Within PBEsol on r²SCAN geometries, C on O's site (2.1 Å into the amorphous Al2O3 from the electrode's outer plane; nearest its centre are C at 0.0 Å, Ta at 1.8 Å and Al at 1.9 Å) in a stack of amorphous Al2O3 film with TaN(001) top and bottom electrodes and 4.8 × 10¹⁴ cm⁻² of extra oxygen (remark: atoms' shifts narrowly missed their lab check; one small model of the interface; the stack has a lower, rebuilt form) is found to have an initial-state O 1s binding-energy shift caused by the defect (one atom 2.9 Å from the defect's centre, the higher in value of 2 sorts there) of 0.11 eV, an initial-state O 1s binding-energy shift caused by the defect (one atom 3.0 Å from the defect's centre, the lower in value of 2 sorts there) of -0.18 eV, an initial-state O 1s binding-energy shift caused by the defect (one atom 3.0 Å from the defect's centre, the higher in value of 2 sorts there) of 0.18 eV, an initial-state N 1s binding-energy shift caused by the defect (one atom 3.0 Å from the defect's centre, the lower in value of 2 sorts there) of -0.37 eV, an initial-state N 1s binding-energy shift caused by the defect (one atom 3.0 Å from the defect's centre, the higher in value of 2 sorts there) of 0.09 eV and an initial-state N 1s binding-energy shift caused by the defect (one atom 3.1 Å from the defect's centre) of -0.25 eV. Within PBEsol on HSE06 geometries, an O vacancy with added 2 F (charge 0; 1.4 Å into the amorphous InGa3Zn2O8 from the interface; nearest its centre are F at 1.1 Å, F at 1.5 Å and Ga at 2.0 Å) in a stack of a-HfO2 on a-InGa3Zn2O8 (remark: atoms' shifts narrowly missed their lab check; one small model of the interface; includes a wider rearrangement of the stack) is found to have an initial-state O 1s binding-energy shift caused by the defect (one atom 3.4 Å from the defect's centre, the highest in value of 3 sorts there) of 0.10 eV, an initial-state Zn 2p binding-energy shift caused by the defect (one atom 3.4 Å from the defect's centre) of 0.19 eV, an initial-state O 1s binding-energy shift caused by the defect (one atom 3.6 Å from the defect's centre) of 0.04 eV, an initial-state O 1s binding-energy shift caused by the defect (one atom 3.9 Å from the defect's centre) of -0.17 eV, an initial-state O 1s binding-energy shift caused by the defect (one atom 4.0 Å from the defect's centre) of -0.15 eV and an initial-state O 1s binding-energy shift caused by the defect (one atom 4.1 Å from the defect's centre) of 0.03 eV. Within PBEsol on HSE06 geometries, a Si dangling bond (backed by three O) with As in place of the Si (charge 0; 4.7 Å into the amorphous SiO2 from the interface at the Si face (0001) of 4H-SiC; nearest its centre are As at 0.0 Å, O at 1.7 Å and O at 1.8 Å) in a stack of SiO2/4H-SiC structure with polar interfaces (remark: atoms' shifts narrowly missed their lab check; one small model of the interface) is found to have an initial-state O 1s binding-energy shift caused by the defect (one atom 3.7 Å from the defect's centre) of 0.02 eV, an initial-state Si 2p binding-energy shift caused by the defect (mean over 2 atoms 3.9 Å from the defect's centre) of 0.02 eV and an initial-state Si 2p binding-energy shift caused by the defect (one atom 4.0 Å from the defect's centre) of 0.03 eV. An O vacancy with added 2 H (charge +2; 1.7 Å into the amorphous InGaZnO4 from the interface; nearest its centre are H at 1.4 Å, O at 1.6 Å and Zn at 2.1 Å) in a stack of a-Al2O3 on a-InGaZnO4 was studied in PBEsol on HSE06 geometries (remark: atoms' shifts narrowly missed their lab check; one small model of the interface), where its initial-state O 1s binding-energy shift caused by the defect (one atom 3.5 Å from the defect's centre) equals 0.86 eV, its initial-state O 1s binding-energy shift caused by the defect (one atom 3.6 Å from the defect's centre) equals 0.52 eV, its initial-state Ga 2p binding-energy shift caused by the defect (one atom 3.6 Å from the defect's centre) equals 0.46 eV, its initial-state O 1s binding-energy shift caused by the defect (one atom 3.7 Å from the defect's centre) equals 1.89 eV, its initial-state O 1s binding-energy shift caused by the defect (one atom 3.8 Å from the defect's centre) equals 0.81 eV and its initial-state O 1s binding-energy shift caused by the defect (one atom 3.9 Å from the defect's centre) equals 0.94 eV.